Calculated properties

According to MACE-MPA-0 (machine-learned potential), the calcium palladium gallium germanide CaPdGa2Ge (I4mm, No. 107) has a compression modulus of 58 GPa.
According to GGA-PBEsol, the calcium scandium gallium oxide Ca4ScGa5O13 (I-4, No. 82) (remark: doubtful: the cells may differ in a second way, such as a distortion that only some of them made, so their differences needn't come from the stated change) has a compression modulus of 31 GPa.
According to MACE-MPA-0 (machine-learned potential), the Nb-Rh-Al compound NbRhAl2 (P4/mmm, No. 123) has a compression modulus of 177 GPa.
According to HSE06, the Zr-Cu-Zn compound Zr2CuZn (P4/mmm, No. 123) has a compression modulus of 113 GPa.
At the PET-MAD-S 1.6 (machine-learned potential) level, LiHfRhSi (F-43m) shows a compression modulus of 149 GPa.
At the PET-OMat-S (machine-learned potential) level, the magnesium cadmium zinc oxide Mg2CdZnO4 (R-3m, No. 166) shows a compression modulus of 146 GPa.
At the GGA-PBEsol level, the Mo-Ni compound MoNi2 (C2/c, No. 15) shows a compression modulus of 257 GPa.
At the PET-MAD-S 1.6+D3(BJ) (machine-learned potential) level, the calcium indium sulfide Ca2In2S5 (P-3m1, No. 164) shows a compression modulus of 42 GPa.
According to GGA-PBEsol, Ta2WMo (F-43m) has a compression modulus of 256 GPa.
At the GGA-PBEsol level, Mg4Mn4Sn2SiGe (Imm2, No. 44) shows a compression modulus of 80 GPa.
At the GGA-PBEsol level, NbIrSi2 (Pmc21) shows a compression modulus of 209 GPa.
According to GGA-PBEsol, the scandium indium nitride Sc2InN3 (P-3m1, No. 164) has a compression modulus of 202 GPa.
According to GGA-PBEsol, the hafnium vanadium carbide HfV3C4 (Pm-3m, No. 221) has a compression modulus of 292 GPa.
According to PET-MAD-S 1.6 (machine-learned potential), In4AlAs4Sb (R3m, No. 160) has a compression modulus of 54 GPa.
According to PET-OMat-S (machine-learned potential), the La-Ni-Ga compound La2NiGa3 (Pmm2, No. 25) has a compression modulus of 64 GPa.
At the PET-OMat-S+D3(BJ) (machine-learned potential) level, Al4P2AsSb (Amm2) shows a compression modulus of 73 GPa.
According to GGA-PBEsol, Mg3AsClI2 (Pm, No. 6) has a compression modulus of 21 GPa.
According to PET-OMAD-S (machine-learned potential), Ti3MoC2N2 (P4mm, No. 99) has a compression modulus of 267 GPa.
According to r2SCAN+D3(BJ), SnPdTe3S (Cm, No. 8) (remark: doubtful) has a compression modulus of 53 GPa.
According to GGA-PBEsol, the calcium lanthanum copper arsenide CaLaCu2As2 (P-3m1, No. 164) has a compression modulus of 81 GPa.
At the PET-OMAD-S (machine-learned potential) level, Mg2Zn3S2Se3 (R3m, No. 160) shows a compression modulus of 59 GPa.
At the HSE06 level, the W-Mo-Pd compound W2MoPd (P4/mmm, No. 123) shows a compression modulus of 286 GPa.
At the GGA-PBEsol level, LaAgSe2 (P2/m) shows a compression modulus of 48 GPa.
According to PET-OMAD-S (machine-learned potential), the W-Ta-Ru compound WTa2Ru5 (Fmm2, No. 42) has a compression modulus of 276 GPa.